Simulation summary

Crystal; System; Theory; Remark; Calculated change in E_g on adding as many holes to the undoped host in jellium [eV]; Optical gap widening in a charged cell of the undoped host with as many holes and a uniform negative background [eV]; Hole optical effective mass (undoped host, same hole concentration, jellium background) [mₑ]; Unscreened ħω_p (undoped host, same hole concentration in jellium) [eV]
1.4×10²¹ cm⁻³ Si-doped GaAlAs₂ (P-4m2 host, As-site dopant fraction 6.25%); neutral dopants arranged periodically in an ordered alloy, fixed undoped r2SCAN cell, without spin-orbit interaction; HSE06 on r2SCAN geometries; this method missed its lab check; -0.009; 0.376; 0.494; 1.95